scalar-relativistic CCSD(T) predicts that the isolated neutral Re–Tl diatomic system (lowest-energy state found, zero impact parameter, as a function of c.m. collision energy) (remark: not checked against measurements; lacks spin-orbit coupling, which matters here) has a distance of closest approach (at 10 eV) of 1.853 Å, a distance of closest approach (at 30 eV) of 1.594 Å and a distance of closest approach (at 100 eV) of 1.292 Å.
scalar-relativistic CCSD(T) gives the isolated neutral Tc–Pb diatomic system (lowest-energy state found, zero impact parameter, as a function of c.m. collision energy) (remark: not checked against measurements; lacks spin-orbit coupling, which matters here) a distance of closest approach (at 10 eV) of 1.792 Å and a distance of closest approach (at 100 eV) of 1.260 Å.
scalar-relativistic r²SCAN predicts that the isolated neutral Os–Tl diatomic system (lowest-energy state found, zero impact parameter, as a function of c.m. collision energy) (remark: not checked against measurements) has a distance of closest approach (at 300 eV) of 1.035 Å, a distance of closest approach (at 1000 eV) of 0.788 Å and a distance of closest approach (at 3000 eV) of 0.594 Å.